First-principles data

PbCa₂SrTe₄ in P2/m; GGA-PBEsol (remark: doubtful); hole mass (harmonic mean over directions): 0.580 m_e
Ga₂In₃B₂N₇ in R3m; r²SCAN (remark: doubtful: the gap is so narrow that the bands may be inverted); hole mass (harmonic mean over directions): 0.356 m_e